Calculations on a free-standing (111) slab, 1.24 nm thick, of nickel disilicide (space group No. 225) (12-atomic-layer slab, both surfaces Si-terminated, unrelaxed spacing of 0.78 Å to the subsurface Ni layer, ordered N adlayer (8 atoms/nm²) on the top surface, T = 300 K, transport along [10-1]) with RPBE on rescaled r2SCAN geometries (remark: not checked against measurements) yield a G_ball/W (ΔE_F = -0.2 eV) of 6.05 G₀/nm, a G_ball/W (ΔE_F = -0.1 eV) of 5.88 G₀/nm, a G_ball/W (ΔE_F = +0.1 eV) of 6.70 G₀/nm and a G_ball/W (ΔE_F = +0.2 eV) of 7.47 G₀/nm.

With transition-state theory with Eckart tunneling on ωB97M-V//ωB97X-D3(BJ), we obtain for the gas-phase silylation WH2Cp2 + Si2Cl6 → WH(SiCl3)Cp2 + SiHCl3 (remark: not checked against measurements; part of the path wasn't followed, so the barrier may be higher) a log₁₀ reaction probability per collision (100 °C, high-pressure limit) of -17.3, a log₁₀ reaction probability per collision (200 °C, high-pressure limit) of -15.0, a log₁₀ reaction probability per collision (300 °C, high-pressure limit) of -13.5 and a log₁₀ reaction probability per collision (400 °C, high-pressure limit) of -12.5.

Calculations on an O atom (bonded to 1 In, 1 Ga and 1 Zn; 3.29 Å from the defect) at an O vacancy (charge 0; the missing O was bonded to 2 In and 1 Ga; nearest metals In at 1.5 Å, Ga at 1.7 Å, Zn at 2.5 Å, In at 2.7 Å and Ga at 3.0 Å) in amorphous InGaZnO4 of low density (4.75 g/cm³) with LAK on r2SCAN geometries (remark: such values missed their lab check; a learned potential made the glass; includes a lasting rearrangement of the glass) yield a C_Q(¹⁷O) of 4.49 MHz.

With LAK on r2SCAN geometries, we obtain for an In atom (bonded to 6 O and 1 H; to 6 O without the defect; 2.28 Å from the defect) at an O vacancy holding two H (charge 0; as two H on metals; the missing O was bonded to 2 In and 1 Zn; nearest metals Zn at 1.9 Å, In at 2.2 Å, In at 2.4 Å, Zn at 3.2 Å and In at 3.4 Å) in amorphous indium-zinc oxide (5:1 In:Zn) (remark: such values missed their lab check, which had only other elements; a learned potential made the glass; the structure isn't a minimum in HSE06) a ¹¹⁵In NMR quadrupolar coupling parameter C_Q of -284 MHz.

With rev-vdW-DF2, we obtain for the band of the bend of OH bonded to Si (the highest in wavenumber of 3 such; one mode per cell) on amorphous SiO2 with 4.1 OH per nm² (1.5 nm² cell) (remark: such values missed their lab check in r2SCAN+rVV10; one small patch, and a learned potential made the glass) a harmonic vibrational wavenumber ν̃ of 1143 cm⁻¹.

With DFT-PBEsol, we obtain for interstitial C at the Σ5 (310)[001] symmetric tilt grain boundary in bcc Mo (areal density of 1 C per 0.31 nm² of interface, extension normal to the interface at 0 K, in-plane cell vectors frozen, 52-site bicrystal, minimum width 5.2 Å, interfaces 13 Å apart, strain relative to the C-free bicrystal length, tensile stress positive) a σ_n at ε = 13.5% of 31.1 GPa and a σ_n at ε = 15% of 30.3 GPa.

Calculations on an O vacancy with added H near the interface of SiO2 on Si(001) (0.3 Å into the Si from interface 1) with DFT-HSE06 (remark: one site in one model; not checked against measurements) yield a binding energy E_b referenced to an isolated H atom, positive for a bound state, with the defect charge unchanged at +1 of 4.69 eV, a binding energy E_b with respect to a free H atom (E_F at the Si VBM, E_b > 0 if bound) of 1.90 eV, a dissociation energy to release a free H atom with the Fermi level at midgap of Si (positive if bound) of 1.34 eV and a binding energy relative to an isolated H atom with the Fermi level at the Si conduction band minimum (positive = bound) of 1.34 eV.

With rev-vdW-DF2, we obtain for an ordered monolayer of the phosphonic acid C11H25O3P (R-PO(OH)2 → RPO3H* + ½ H2, R = undecyl) on bare Ir(111) (4.49 molecules per nm², 2 per cell) a no. of gauche bonds in tails of 0 per cell, a number of adsorbate–surface bonds averaged over the molecules of 2 per molecule and an avg. bond length, adsorbate O to substrate Ir of 2.16 Å.